Task: estimate the r²SCAN+rVV10 result for monoclinic Pu2UK2S6 in #12.
Answer: electric field gradient (EFG) V_zz at potassium nuclei -1.39 ×10²¹ V/m², quadrupole asymmetry parameter for potassium 0.05, modulus of the potassium nuclear quadrupole coupling e²Qq/h 2.03 MHz and highest nuclear quadrupole resonance frequency of potassium 1.02 MHz

Q: What does r²SCAN+rVV10 give for monoclinic Ba6Sb2PS in #14?
A: The electric field gradient (EFG) V_zz at antimony nuclei is -5.44 ×10²¹ V/m², the quadrupole asymmetry parameter for antimony is 0.69, the modulus of the antimony nuclear quadrupole coupling e²Qq/h is 71.4 MHz, the highest nuclear quadrupole resonance frequency of antimony is 19.9 MHz, the electric field gradient (EFG) V_zz at phosphorus nuclei is 1.50 ×10²¹ V/m² and the quadrupole asymmetry parameter for phosphorus is 0.91.

Q: What does r²SCAN give for tetragonal Sn4Pd3NiCa2 in #115?
A: The electric field gradient (EFG) V_zz at calcium nuclei is 0.61 ×10²¹ V/m², the quadrupole asymmetry parameter for calcium is 0.13, the modulus of the calcium nuclear quadrupole coupling e²Qq/h is 0.601 MHz, the highest nuclear quadrupole resonance frequency of calcium is 0.129 MHz, the electric field gradient (EFG) V_zz at nickel nuclei is -0.22 ×10²¹ V/m² and the quadrupole asymmetry parameter for nickel is 0.00.

Task: estimate the r²SCAN+rVV10 result for monoclinic SnHgCu2TeSe3 in #8.
Answer: electric field gradient (EFG) V_zz at tellurium nuclei 36.0 ×10²¹ V/m² and quadrupole asymmetry parameter for tellurium 0.85

Q: What does r²SCAN give for NiGe64 in R-3m?
A: The electric field gradient (EFG) V_zz at nickel nuclei is 2.11 ×10²¹ V/m², the quadrupole asymmetry parameter for nickel is 0.00, the modulus of the nickel nuclear quadrupole coupling e²Qq/h is 8.27 MHz and the highest nuclear quadrupole resonance frequency of nickel is 4.13 MHz.

Task: estimate the r²SCAN result for Sr2RuNbO6 in I4/m.
Answer: electric field gradient (EFG) V_zz at strontium nuclei -2.49 ×10²¹ V/m², quadrupole asymmetry parameter for strontium 0.00, modulus of the strontium nuclear quadrupole coupling e²Qq/h 18.4 MHz, highest nuclear quadrupole resonance frequency of strontium 3.07 MHz, electric field gradient (EFG) V_zz at ruthenium nuclei -5.04 ×10²¹ V/m² and quadrupole asymmetry parameter for ruthenium 0.00

Q: What does r²SCAN give for rhombohedral ZnPd8Ca3 in #160?
A: The electric field gradient (EFG) V_zz at zinc nuclei is -1.92 ×10²¹ V/m², the quadrupole asymmetry parameter for zinc is 0.00, the modulus of the zinc nuclear quadrupole coupling e²Qq/h is 5.67 MHz and the highest nuclear quadrupole resonance frequency of zinc is 1.70 MHz.

Q: What does r²SCAN give for Pr3Mn4Sn4 in Immm?
A: The electric field gradient (EFG) V_zz at manganese nuclei is -2.90 ×10²¹ V/m², the quadrupole asymmetry parameter for manganese is 0.38, the modulus of the manganese nuclear quadrupole coupling e²Qq/h is 23.1 MHz and the highest nuclear quadrupole resonance frequency of manganese is 6.76 MHz.

Task: estimate the r²SCAN+rVV10 result for rhombohedral Ho2GeI2 in #166.
Answer: electric field gradient (EFG) V_zz at germanium nuclei 0.189 ×10²¹ V/m², quadrupole asymmetry parameter for germanium 0.00, modulus of the germanium nuclear quadrupole coupling e²Qq/h 0.896 MHz, highest nuclear quadrupole resonance frequency of germanium 0.149 MHz, electric field gradient (EFG) V_zz at iodine nuclei 0.97 ×10²¹ V/m² and quadrupole asymmetry parameter for iodine 0.00

Q: What does r²SCAN give for tetragonal AlIn3Zn4La2 in #115?
A: The electric field gradient (EFG) V_zz at lanthanum nuclei is 5.48 ×10²¹ V/m², the quadrupole asymmetry parameter for lanthanum is 0.12, the modulus of the lanthanum nuclear quadrupole coupling e²Qq/h is 27.3 MHz, the highest nuclear quadrupole resonance frequency of lanthanum is 5.85 MHz, the electric field gradient (EFG) V_zz at aluminum nuclei is -2.23 ×10²¹ V/m² and the quadrupole asymmetry parameter for aluminum is 0.00.

Q: What does r²SCAN+rVV10 give for tetragonal NbF4 in #139?
A: The electric field gradient (EFG) V_zz at niobium nuclei is -6.08 ×10²¹ V/m², the quadrupole asymmetry parameter for niobium is 0.00, the modulus of the niobium nuclear quadrupole coupling e²Qq/h is 47.1 MHz and the highest nuclear quadrupole resonance frequency of niobium is 7.85 MHz.

Q: What does r²SCAN+rVV10 give for triclinic C18H17NO3S in #2?
A: The electric field gradient (EFG) V_zz at nitrogen nuclei is -6.92 ×10²¹ V/m², the quadrupole asymmetry parameter for nitrogen is 0.58, the modulus of the nitrogen nuclear quadrupole coupling e²Qq/h is 3.42 MHz, the highest nuclear quadrupole resonance frequency of nitrogen is 3.06 MHz, the electric field gradient (EFG) V_zz at sulfur nuclei is -23.9 ×10²¹ V/m² and the quadrupole asymmetry parameter for sulfur is 0.66.

Task: estimate the r²SCAN+rVV10 result for rhombohedral ThCdBr6 in #148.
Answer: electric field gradient (EFG) V_zz at bromine nuclei 17.5 ×10²¹ V/m², quadrupole asymmetry parameter for bromine 0.39, modulus of the bromine nuclear quadrupole coupling e²Qq/h 130 MHz and highest nuclear quadrupole resonance frequency of bromine 66.8 MHz

Q: What does r²SCAN+rVV10 give for orthorhombic UKRbS4 in #63?
A: The electric field gradient (EFG) V_zz at rubidium nuclei is -0.96 ×10²¹ V/m², the quadrupole asymmetry parameter for rubidium is 0.15, the modulus of the rubidium nuclear quadrupole coupling e²Qq/h is 3.11 MHz, the highest nuclear quadrupole resonance frequency of rubidium is 1.56 MHz, the electric field gradient (EFG) V_zz at potassium nuclei is -0.39 ×10²¹ V/m² and the quadrupole asymmetry parameter for potassium is 0.12.

Task: estimate the r²SCAN result for BaPtSi3 in I4mm.
Answer: electric field gradient (EFG) V_zz at barium nuclei 3.58 ×10²¹ V/m², quadrupole asymmetry parameter for barium 0.00, modulus of the barium nuclear quadrupole coupling e²Qq/h 20.4 MHz and highest nuclear quadrupole resonance frequency of barium 10.2 MHz

Task: estimate the r²SCAN result for tetragonal InAuHf4 in #123.
Answer: electric field gradient (EFG) V_zz at indium nuclei -12.9 ×10²¹ V/m², quadrupole asymmetry parameter for indium 0.00, modulus of the indium nuclear quadrupole coupling e²Qq/h 241 MHz and highest nuclear quadrupole resonance frequency of indium 40.1 MHz